First-principles data

compound  symmetry  theory  ρ [g/cc]  average nearest-neighbour interatomic distance [Å]  lattice parameter a [Å]  Be-site bond length averaged over the 8 nearest neighbours [Å]  observed
B2 PdBe  Pm-3m, cubic  r²SCAN  8.585  2.439  2.816  2.439  density 8.54 g/cm³ (X-ray density), a = 2.819 Å (cubic)